Task: estimate the DFT-r2SCAN result for monoclinic KBS₃ [P2₁/c, no. 14].
Answer: magnetization M 0.00 Bohr magnetons per atom

Task: estimate the DFT-r2SCAN result for hexagonal Rh-Pb compound RhPb [P6₃/mmc, no. 194].
Answer: elastic shear modulus 41 GPa and elastic modulus 110 GPa

Task: estimate the DFT-r2SCAN result for rhombohedral sodium trifluoromanganate [R3, no. 146].
Answer: cohesive energy (E_coh) 4.31 eV/atom

Q: What does DFT-HSE06 give for orthorhombic Lu₂VMoO₇ (lutetium vanadium molybdenum oxide) [Imma, no. 74]?
A: The Eg (HSE06) is 0.00 eV.